Calculated properties

Experiment gives MgSiO3 (enstatite, Pbca) a formation enthalpy of -1550 kJ/mol (298 K). With LDA, we obtain for rhombohedral MgSiO₃ in R32, rhombohedral (remark: doubtful: it includes the strain energy of another functional's geometry) a ΔEf of -3.07 eV atom⁻¹.

In the lab, ZrO2 (baddeleyite, P21/c) shows a formation enthalpy of -1097.5 kJ/mol (298.15 K). With LDA, we obtain for ferroelectric orthorhombic ZrO₂ (remark: doubtful: it includes the strain energy of another functional's geometry) a ΔEf of -3.82 eV atom⁻¹.

Calculations on cubic Hf₂LaNaO₆ in Fm-3m, cubic with rSCAN yield a ΔEf of -3.53 eV atom⁻¹.

With PBEsol, we obtain for Sc3SnC in Pm-3m a ΔEf of -0.86 eV atom⁻¹.

Calculations on rhombohedral AlGaAsSb in R3m, rhombohedral with SCAN (remark: doubtful: it includes the strain energy of another functional's geometry) yield a ΔEf of -0.27 eV atom⁻¹.

Calculations on TaW7 in Cmmm with optB88-vdW (remark: doubtful: it includes the strain energy of another functional's geometry) yield a ΔEf of -0.03 eV atom⁻¹.

Calculations on trigonal HgAg₅SbO₆ in P-31c, trigonal with SevenNet-0 (machine-learned potential) yield a ΔEf of -0.52 eV atom⁻¹.

Calculations on orthorhombic Hf₂ScLiO₆ in Pmm2, orthorhombic with PW91 yield a ΔEf of -3.20 eV atom⁻¹.

With PBE, we obtain for cubic ZnCoFeSi in F-43m, cubic a ΔEf of 0.03 eV atom⁻¹.

With PBE, we obtain for orthorhombic NiFeO₂ in Imma, orthorhombic a ΔEf of -0.70 eV atom⁻¹.

Calculations on Ge3C in Cm with LDA (remark: doubtful: it includes the strain energy of another functional's geometry) yield a ΔEf of 0.54 eV atom⁻¹.

With PBE, we obtain for orthorhombic Ni₆FeMn in Cmmm, orthorhombic (remark: doubtful: it includes the strain energy of another functional's geometry) a ΔEf of -0.11 eV atom⁻¹.

Calculations on CuSbCl4 in C2/m with PBE+D3(BJ) yield a ΔEf of -0.69 eV atom⁻¹.

Experiment gives AlSb (cubic, F-43m) a formation enthalpy of -50.2 kJ/mol (298 K). Calculations on orthorhombic AlSb in Cmcm, orthorhombic with PBEsol yield a ΔEf of 0.02 eV atom⁻¹.

Calculations on rhombohedral Sc₃Y₂N₅ in R-3m, rhombohedral with WC (remark: doubtful: it includes the strain energy of another functional's geometry) yield a ΔEf of -2.23 eV atom⁻¹.

Calculations on trigonal AlGaInAs₃ in P3m1, trigonal with PBE yield a ΔEf of -0.33 eV atom⁻¹.

With PBE, we obtain for CaLaAlO4 in I4mm a ΔEf of -3.16 eV atom⁻¹.

Experimentally, GaCo (Pm-3m) has a formation enthalpy of -71 kJ/mol (B2). Calculations on CsCl-type GaCo with LDA yield a ΔEf of -0.31 eV atom⁻¹.

In the lab, NaS (P-62m) shows a formation enthalpy of -48.1 kcal/mol (298 K). Calculations on hexagonal NaS in P6₃/mmc, hexagonal with PBE yield a ΔEf of -0.25 eV atom⁻¹.

With WC, we obtain for SnC in P63mc (remark: doubtful: it includes the strain energy of another functional's geometry) a ΔEf of 0.81 eV atom⁻¹.

Calculations on monoclinic In₄B₂As₃Sb₃ in C2, monoclinic with r²SCAN yield a ΔEf of -0.02 eV atom⁻¹.

Calculations on monoclinic InCo₂Sb in P2₁, monoclinic with PET-OMat-S (machine-learned potential) yield a ΔEf of 0.22 eV atom⁻¹.

Calculations on tetragonal InSc₂YN₄ in I4/mmm, tetragonal with PET-MAD-S 1.6 (machine-learned potential) yield a ΔEf of -1.54 eV atom⁻¹.

Calculations on triclinic NiSb₂F₁₂ in P-1, triclinic with LDA (remark: doubtful: it includes the strain energy of another functional's geometry) yield a ΔEf of -2.32 eV atom⁻¹.